First-principles data

VMoO5F (space group P1, no. 1) | r2SCAN+rVV10 | density: 4.26 g/cm³ | cohesive energy: 5.60 eV/atom
BaIn2Ge6As2(0001) (space group R-3m, no. 166) | r2SCAN meta-GGA | work function: 1.56 eV
TaFeAl2 (space group P3m1) | r2SCAN meta-GGA | net moment: 0.00 μB per atom
U2Re3Si (space group P6_3/mmc, no. 194) | r2SCAN meta-GGA | energy of formation: -0.23 eV per atom